Simulation summary

Formula  Symmetry  Case  Method  Result
Be₂Li  Fd-3m, no. 227  neutral Be vacancy (V(Be)), 48-site supercell, μ_Be at the Be-rich limit  PW91  E_f 1.4 eV
GeSi3  P3m1  -  PBEsol  volume per atom 21 Å3/atom